Computed values

ScTa3N6 in F-43m, No. 216
functional: r²SCAN
cell volume per atom: 11.9 Å³/atom

Bi3GaTe6 in P-3m1, No. 164
functional: r2SCAN+rVV10
ΔE_f: -0.16 eV atom⁻¹

VPdGe in Pnma, No. 62
functional: r²SCAN
largest atom-resolved magnetic moment: 2.10 μ_B
saturation magnetization: 0.00 T
Fermi-level spin polarization magnitude: 0.00 %
min(E_non-FM) − E_FM: -173.7 meV per magnetic atom

BaRuF5 in P21/c
functional: HSE06
computed smallest direct gap: 2.73 eV

Ba3Fe4Zn2As4P2 in I-4m2, No. 119
functional: PBEsol+DMFT at 600 K with a fixed double counting
magnetic-ion share of the DMFT DOS at the gap edge where that share is smaller (0 if gapless or if a wide band sets the gap): 0.00 %

CoPd2ZrO6 in P-1
functional: r²SCAN
largest atom-resolved magnetic moment: 2.58 μ_B
saturation magnetization: 0.00 T
min(E_non-FM) − E_FM: -8 meV per magnetic atom

Co2TiIn in P63/mmc, No. 194
functional: r²SCAN
shear modulus: 49 GPa
Young modulus: 132 GPa

Fe2ScSbS5 in C2/m
functional: r2SCAN+rVV10
density: 4.28 g cm⁻³
energy relative to competing phases: 76 meV/atom
cohesive energy of the solid: 4.47 eV atom⁻¹

TeSeO in P21, No. 4
functional: r2SCAN+rVV10
cell volume per atom: 24.9 Å³/atom

Ni2FeSn in Fm-3m, (111) surface
functional: r²SCAN
work function: 4.73 eV

GaSbTe in R-3m, No. 166
functional: r2SCAN+rVV10
magnetization M: 0.00 Bohr magnetons per atom

Ba2CuZrN3 in Pnma, No. 62
functional: r²SCAN
cell volume per atom: 21.3 Å³/atom

Ni2O(OH)2 in R-3m, No. 166
functional: the RPA on the spins' coupling (on r2SCAN+U's orbitals)
E_AFM − E_FM (RPA): -53 meV per magnetic atom

CuZnFe4O8 in F-43m, No. 216
functional: r2SCAN+U
largest atom-resolved magnetic moment: 3.98 μ_B
saturation magnetization: 0.00 T
min(E_non-FM) − E_FM: -51 meV per magnetic atom
expt.: Cu0.5Zn0.5Fe2O4 (alloy, Fd-3m): saturation moment per atom 0.671 μB

RhSiSb in C2/m, No. 12
functional: r2SCAN+rVV10
density: 7.36 g cm⁻³
energy relative to competing phases: 60 meV/atom
cohesive energy of the solid: 5.00 eV atom⁻¹
electronic DOS g(E_F): 0.37 per eV per atom

AuRhO2 in R-3m
functional: r²SCAN
ΔE_f: -0.66 eV atom⁻¹

Sr3MnAsF5 in R-3m, No. 166
functional: r2SCAN+U
cell volume per atom: 18.1 Å³/atom

PdPt3Cu6 in P21/m, No. 11
functional: r²SCAN
magnetization M: 0.00 Bohr magnetons per atom

Ca4Pd3RhF16 in P-1, No. 2
functional: HSE06
computed smallest direct gap: 2.60 eV
density: 4.33 g cm⁻³
energy relative to competing phases: 57 meV/atom

Fe4Ni4N in I4/mmm, No. 139
functional: r²SCAN
shear modulus: 70 GPa
Young modulus: 188 GPa

In2GeTe in P-4m2, No. 115, spin-restricted
functional: r2SCAN+rVV10
ΔE_f: -0.20 eV atom⁻¹

Bi2GeS5 in C2/c, No. 15
functional: r2SCAN+rVV10
ΔE_f: -0.38 eV atom⁻¹

AgTaSb2S6 in P-1
functional: r2SCAN+rVV10
cell volume per atom: 23.5 Å³/atom

Mn3NiSi in P213, (210) surface
functional: r²SCAN
surface energy per unit area: 1.88 J/m2

BaCO3 in Pmmn, No. 59
functional: r²SCAN
magnetization M: 0.00 Bohr magnetons per atom

IrO(NO3)2 in C2/c, No. 15
functional: r2SCAN+rVV10
binding energy E_b between chains: 205 meV/Å

Cr4Pd(1 3 0) surface in I4/m, No. 87
functional: r2SCAN+rVV10
surface energy per unit area: 2.41 J/m2

ZrNbWN5 in Pnma, No. 62
functional: r²SCAN
density: 6.92 g cm⁻³
cohesive energy of the solid: 6.58 eV atom⁻¹

HfCuAsSe in P3m1
functional: HSE06
computed smallest direct gap: 1.12 eV
computed band gap with SOC: 0.32 eV

LaMg2GaO5 in Cmcm
functional: r²SCAN
magnetization M: 0.00 Bohr magnetons per atom

AuZn2Bi in Cm, No. 8, spin-restricted
functional: r2SCAN+rVV10
ΔE_f: -0.12 eV atom⁻¹

InVO4(0 1 0) surface in Pban, No. 50
functional: r²SCAN
surface energy per unit area: 0.36 J/m2